Calculated properties

DFT-PBEsol run on AgBi₂S₃Br(010) slab in P2₁/m, thickness t = 6.0 Å finished: surface energy = 0.5 J/m²
DFT-PBE run on Li₄SrP₂(101̄0) slab in R3̄m, thickness t = 6.1 Å (remark: doubtful: the gap is so narrow that the bands may be crossed or inverted) finished: theoretical smallest direct gap = 0.105 eV
DFT-PBEsol run on FePt in R-3m, (11-20) surface, 8.1 Å film finished: surface energy = 2.3 J/m²
DFT-PBEsol run on WC-type niobium nitride, chlorine atom occupying a nitrogen lattice site, on 1 of 18 sublattice sites finished: substitution energy = 4.5 eV
PET-OMat-S+D3(BJ) (machine-learned potential) run on ordered HgSe₀.₄Te₀.₆(100) slab in C2, thickness t = 15.4 Å finished: surface energy = 0.4 J/m²
DFT-PBEsol run on Li4AgCl3Br2 in Immm finished: shear modulus (Hill average) = 16.60 GPa, Young's modulus (Hill average) = 42.99 GPa, highest zone-centre vibration of the computed cell = 339.5 cm⁻¹, Poisson's ratio (Hill average) = 0.295, longitudinal speed of sound in a polycrystal = 4.000 km/s, transverse speed of sound in a polycrystal = 2.156 km/s
DFT-PBEsol run on Na4Br3Cl in Pm-3m, Te substituting for Br, 16.7% Te finished: net spin moment of the cell = 1 μB, largest spin moment on one atom = 0.346 μB
AM05 run on Fe5Co4Pd in P4/mmm finished: density of states within about 0.4 eV of the Fermi level = 0.865 states/eV per atom, spin polarisation near the Fermi level = -64.00 %, largest spin moment on one atom = 2.895 μB
DFT-HSE06 run on LiCuBr₂ in P4̄m2, two-dimensional (2D) nanosheet, 1L nanosheet finished: theoretical band gap = 4.1 eV
PET-OMat-S (machine-learned potential) run on In2GaAlP4 in P3m1, (11-20) surface, 10.1 Å film finished: surface energy = 0.5 J/m²
SevenNet-l3i5+D3(BJ) (machine-learned potential) run on Zn2SnSiO6 in R3 finished: shear modulus (Hill average) = 43.85 GPa, Young's modulus (Hill average) = 120.3 GPa, highest zone-centre vibration of the computed cell = 687.0 cm⁻¹, Poisson's ratio (Hill average) = 0.372, longitudinal speed of sound in a polycrystal = 5.993 km/s, transverse speed of sound in a polycrystal = 2.705 km/s
DFT-PBE run on CsCl-type CoSi in Pm-3m finished: density of states within about 0.4 eV of the Fermi level = 0.668 states/eV per atom, spin polarisation near the Fermi level = -36.20 %, largest spin moment on one atom = 0.525 μB
DFT-HSE06 run on cubic indium nitride(110) slab, thickness t = 8.9 Å finished: theoretical band gap = 1.1 eV; vs experiment: bulk InN (zincblende, F-43m): band gap = 0.61 eV (direct)
PBE+D3(BJ) run on potassium chloride (KCl), slab model of the (110) surface, approximately 8 Å thick finished: ionization energy = 5.3 eV
DFT-PBEsol run on CsInO₂(112̄0) slab in P6₃/mmc, thickness t = 6.8 Å finished: ionization energy = 4.2 eV
TPSS run on MgPbSeTe in R3m, neutral tellurium vacancy, 28-atom host supercell, chemical potentials taken from the elemental phases (remark: doubtful: it includes the strain energy of another functional's geometry) finished: formation energy = 1.9 eV